DFT results

compound	symmetry	system	method	result
barium indium niobate	P4/mmm, #123	-	PBEsol	lattice constant a 4.121 Å; lattice constant c 8.384 Å; density 6.745 g/cm³; mean distance to the nearest neighbour 2.174 Å; shortest distance from Ba to its first shell of neighbours 2.831 Å; longest distance from Ba to its first shell of neighbours 3.051 Å
Cu₂AlGaO₄	P3̄m1, #164	-3% equibiaxial strain in (0001)	PBE	lattice constant a 2.860 Å; lattice constant c 11.62 Å; density 5.807 g/cm³; mean distance to the nearest neighbour 1.895 Å; shortest distance from Al to its first shell of neighbours 1.918 Å; longest distance from Al to its first shell of neighbours 1.918 Å